| compound | case | functional | remark | result |
|---|---|---|---|---|
| silanol-terminated SiO2 (α-cristobalite, (101) face) with 4.9 single ≡Si–OH sites per nm² | O atom (in C6H18N3O3Sn; bonded to H and O; donating an H bond to O) of the adsorbed product of the step O-Sn(NMe2)3* + O3 → O-Sn(NMe2)2(NMeCH2-OOOH)* (earlier: Sn(NMe2)4 binds at O-H and loses NMe2 as HNMe2), adsorbed at an areal density of 0.61/nm² | r2SCAN+rVV10 | the product may have lower forms | bond length O-H 0.99 Å; bond length O-O 1.42 Å; hydrogen-bond length from H to its acceptor (donated to O) 1.75 Å; height above the adsorbate-free surface's top heavy atom 1.8 Å |
| hydroxylated m-ZrO2(-111) at a bridging OH coverage of 4.5 nm⁻² | O atom (in C5H6OZr; bonded to H and Zr, and to Zr of the surface) of the adsorbed product of the step (O)2Zr(C5H5)(NMe2)* + H2O → (O)2Zr(C5H5)(OH)* + HNMe2 (earlier: ZrCp(NMe2)3 binds at O-H and loses NMe2 as HNMe2, then the grafted group loses NMe2 as HNMe2 to another O-H), adsorbed at an areal density of 0.75/nm² | r2SCAN+rVV10 | the product may have lower forms | bond length O-H 0.96 Å; bond length O-Zr 2.18 Å; bond length O-Zr (to the surface) 2.19 Å; height above the adsorbate-free surface's top heavy atom 0.7 Å |